Calculated properties

Formula & Case & Theory & Remark & Log10 of the rate constant of the reaction from the adsorbed state in s⁻¹ (250 °C) \\
\hline
amorphous SiO$_{2}$ with 4.1×10¹⁴ OH/cm² & reaction [C2H3O2]* + Ru(EtCp)2 → EtCp* + [C2H3O2]Ru(EtCp) (Ru(EtCp)2 = bis(ethylcyclopentadienyl)ruthenium) at a full inhibitor layer of acetic acid (bound by AcOH + OH* → C2H3O2* + H2O; 3.4 per nm²), less one molecule per cell,, 1.45 nm² slab cell, gas phase at 10 Pa & transition-state theory on rev-vdW-DF2//r2SCAN+rVV10 & not checked against measurements; from a constrained structure, not a true saddle; one patch of a glass that a learned potential made; the slab has a lower form; with estimated vibrations & -17.5 \\